Simulation summary

* amorphous InGaZnO4, Zn atom (neighbours O at 1.92, 2.03 and 2.18 Å; H at 1.67 Å; nearest metal Zn at 3.07 Å; 1.67 Å from the defect) at interstitial H (charge -1; as H on metal; nearest metals Zn at 1.7 Å, Zn at 1.7 Å, In at 2.6 Å, Ga at 3.3 Å and Zn at 3.3 Å): r²SCAN ΔSCF (remark: not checked against measurements; a learned potential made the glass; usually not the lowest form at this charge; without the cell's charged background, about 0.2 eV higher per unit of positive charge) Zn 2p core-level shift (CLS) from the mean Zn binding energy in the pristine film 0.08 eV
* amorphous oxide of Ga and Zn in the atomic ratio 1:1, Zn atom (neighbours O at 1.88, 1.94, 1.99 and 2.17 Å; nearest metal Zn at 2.91 Å; 2.65 Å from the defect) at an O vacancy (charge +2; the missing O was bonded to 2 Ga and 1 Zn; nearest metals Zn at 2.7 Å, Ga at 2.7 Å, Ga at 3.1 Å, Zn at 3.7 Å and Ga at 3.8 Å): HSE06 ΔSCF on r²SCAN geometries (remark: not checked against measurements; a learned potential made the glass; without the cell's charged background, about 0.2 eV higher per unit of positive charge) Zn 2p core-level shift (CLS) from the mean Zn binding energy in the pristine film 0.21 eV
* amorphous phase of In-Ga-Zn-O with 5:1:3 cation stoichiometry, Zn atom (neighbours O at 1.88, 1.97, 1.98 and 2.17 Å; nearest metal In at 2.90 Å; 3.97 Å from the defect) at interstitial H (charge +1; as a hydroxyl; nearest metals In at 2.5 Å, In at 2.5 Å, In at 3.0 Å, In at 3.0 Å and In at 3.0 Å): LAK ΔSCF on r²SCAN geometries (remark: not checked against measurements; a learned potential made the glass; without the cell's charged background, about 0.2 eV higher per unit of positive charge) Zn 2p core-level shift (CLS) from the mean Zn binding energy in the pristine film 0.21 eV
* amorphous phase of In-Ga-Zn-O with 1:3:6 cation stoichiometry, Zn atom (neighbours O at 1.85, 1.88 and 1.93 Å; nearest metal Zn at 2.81 Å; 2.71 Å from the defect) at interstitial H (charge +1; as a hydroxyl; nearest metals Ga at 2.4 Å, Zn at 2.6 Å, Zn at 2.7 Å, Zn at 2.8 Å and Ga at 3.2 Å): LAK ΔSCF on r²SCAN geometries (remark: not checked against measurements; a learned potential made the glass; without the cell's charged background, about 0.2 eV higher per unit of positive charge) Zn 2p core-level shift (CLS) from the mean Zn binding energy in the pristine film 0.41 eV
* amorphous phase of In-Ga-Zn-O with 2:1:3 cation stoichiometry, Zn atom (neighbours O at 1.98, 2.00 and 2.02 Å; H at 1.59 Å; nearest metal In at 2.87 Å; 1.59 Å from the defect) at an O vacancy holding one H (charge +1; as H on metal; the missing O was bonded to 1 In and 2 Zn; nearest metals Zn at 2.0 Å, Zn at 2.2 Å, In at 2.5 Å, Zn at 3.0 Å and In at 3.1 Å): LAK ΔSCF on r²SCAN geometries (remark: not checked against measurements; a learned potential made the glass; without the cell's charged background, about 0.2 eV higher per unit of positive charge) Zn 2p core-level shift (CLS) from the mean Zn binding energy in the pristine film 0.42 eV
* ZnO, Zn vacancy next to an O vacancy, charge 0, atom: Zn with 4 O at 1.89 to 2.02 Å, 3.1 Å from the defect: r²SCAN ΔSCF (remark: such values missed their lab check, which had only other elements) Zn 2p core-level shift (CLS) referenced to the ideal bulk crystal -0.47 eV, initial-state Zn 2p binding-energy shift with respect to the pristine crystal -0.44 eV, core-hole screening component of the zinc 2p XPS chemical shift vs. the defect-free crystal -0.03 eV
* amorphous oxide of In and Zn in the atomic ratio 1:1, Zn atom (neighbours O at 1.90, 1.97, 1.99 and 2.20 Å; nearest metal Zn at 2.91 Å; 2.77 Å from the defect) at an O vacancy (charge +2; the missing O was bonded to 2 In and 1 Zn; nearest metals In at 2.0 Å, In at 2.1 Å, Zn at 2.8 Å, Zn at 3.3 Å and Zn at 3.5 Å): LAK ΔSCF on r²SCAN geometries (remark: not checked against measurements; a learned potential made the glass; without the cell's charged background, about 0.2 eV higher per unit of positive charge) Zn 2p core-level shift (CLS) from the mean Zn binding energy in the pristine film 0.29 eV
* amorphous Ga-Zn oxide (Ga:Zn = 1:5), Zn atom (with a share of the trapped electrons; neighbours O at 1.97, 1.97 and 2.01 Å; nearest metal Zn at 2.51 Å; 5.08 Å from the defect) at an O vacancy holding one H (charge -1; as H on metal; the missing O was bonded to 4 Zn; nearest metals Zn at 1.8 Å, Zn at 1.8 Å, Zn at 2.2 Å, Zn at 2.7 Å and Zn at 3.3 Å): r²SCAN ΔSCF (remark: not checked against measurements; a learned potential made the glass; metals trap two of the electrons, and in HSE06 such forms are almost never as stable as charge +1; without the cell's charged background, about 0.2 eV higher per unit of positive charge) Zn 2p core-level shift (CLS) from the mean Zn binding energy in the pristine film -0.49 eV
* amorphous phase of In-Ga-Zn-O with 3:1:2 cation stoichiometry, Zn atom (neighbours O at 1.95, 1.99, 2.00, 2.07 and 2.46 Å; nearest metal Ga at 2.94 Å; 2.47 Å from the defect) at interstitial H (charge +1; as a hydroxyl; nearest metals Zn at 2.5 Å, Ga at 2.5 Å, In at 2.6 Å, In at 2.8 Å and In at 2.9 Å): r²SCAN ΔSCF (remark: not checked against measurements; a learned potential made the glass; without the cell's charged background, about 0.2 eV higher per unit of positive charge) Zn 2p core-level shift (CLS) from the mean Zn binding energy in the pristine film 0.36 eV
* amorphous In-Ga-Zn oxide (In:Ga:Zn = 1:1:2), Zn atom (neighbours O at 1.85, 1.90 and 1.92 Å; nearest metal Zn at 2.72 Å; 1.73 Å from the defect) at an O vacancy (charge +2; the missing O was bonded to 2 In and 2 Zn; nearest metals Zn at 1.7 Å, In at 2.6 Å, Ga at 3.0 Å, Zn at 3.1 Å and Zn at 3.2 Å): LAK ΔSCF on r²SCAN geometries (remark: not checked against measurements; a learned potential made the glass; includes a lasting rearrangement of the glass; without the cell's charged background, about 0.2 eV higher per unit of positive charge) Zn 2p core-level shift (CLS) from the mean Zn binding energy in the pristine film 0.86 eV
* amorphous oxide of In and Zn in the atomic ratio 1:3, Zn atom (with a share of the trapped electrons; neighbours O at 1.95 and 1.96 Å; nearest metal In at 2.72 Å; 1.53 Å from the defect) at an O vacancy holding one H (charge -1; as H on metal; the missing O was bonded to 1 In and 3 Zn; nearest metals Zn at 1.5 Å, Zn at 2.0 Å, Zn at 2.1 Å, In at 2.1 Å and In at 3.5 Å): LAK ΔSCF on r²SCAN geometries (remark: not checked against measurements; a learned potential made the glass; it may ionize in a larger cell; metals trap two of the electrons, and in HSE06 such forms are almost never as stable as charge +1; without the cell's charged background, about 0.2 eV higher per unit of positive charge) Zn 2p core-level shift (CLS) from the mean Zn binding energy in the pristine film 0.19 eV
* amorphous oxide of In and Zn in the atomic ratio 1:5, Zn atom (with a share of the trapped electrons; neighbours O at 1.89, 1.92 and 2.05 Å; nearest metal Zn at 2.77 Å; 2.34 Å from the defect) at interstitial H (charge -1; as a hydroxyl; nearest metals Zn at 2.3 Å, Zn at 2.3 Å, In at 2.5 Å, Zn at 2.6 Å and Zn at 2.6 Å): LAK ΔSCF on r²SCAN geometries (remark: not checked against measurements; a learned potential made the glass; it may ionize in a larger cell; metals trap two of the electrons, and in HSE06 such forms are almost never as stable as charge +1; includes a lasting rearrangement of the glass; without the cell's charged background, about 0.2 eV higher per unit of positive charge) Zn 2p core-level shift (CLS) from the mean Zn binding energy in the pristine film -0.59 eV